Calculated properties

| compound | space group | system | method | result |
|---|---|---|---|---|
| CoCu | Pmmn | - | PET-OMat-S (machine-learned potential) | energy of formation 0.11 eV per atom |
| tantalum niobium chromium carbide (Ta4NbCr3C4) | Pm, No. 6 | using the Ta4NbMo3C4 cell parameters | LDA | density of states within about 0.4 eV of the Fermi level 0.619 states/eV per atom |
| intermetallic ScZrTaV | Pmm2, No. 25 | under biaxial strain of +2.25% in the (001) plane, other dimensions fixed | PW91 | calculated band gap 0.00 eV |
| gallium aluminum oxide (GaAl3O6) | R3, No. 146 | under biaxial strain of +1.5% in the (11-20) plane, other dimensions fixed | PBEsol | mean distance to the nearest neighbour 1.887 Å; shortest distance from Al to its first shell of neighbours 1.876 Å; longest distance from Al to its first shell of neighbours 2.017 Å |
| cadmium mercury zinc sulfide (Cd3HgZn2S6) | Cm, No. 8 | +2.4% strain applied along the [100] axis | Stillinger-Weber (force field) | energy relative to the unstrained cell 3.402 meV/atom; uniaxial stress, positive in tension 2.063 GPa |
| lanthanum cobalt manganese silicide (LaCoMnSi2) | I-4m2, No. 119 | - | PBEsol | volume 15.9 Å³ per atom |
| Ni3Au | Pm-3m | - | MACE-MPA-0 (machine-learned potential) | shear modulus (Hill average) 75.77 GPa; Young's modulus (Hill average) 198.4 GPa; elastic constant C11 234.2 GPa; elastic constant C12 142.8 GPa; elastic constant C44 106.3 GPa; Poisson's ratio (Hill average) 0.309 |
| C15 Ir2Ca | - | - | TPSS | density of states within about 0.2 eV of the Fermi level 0.928 states/eV per atom |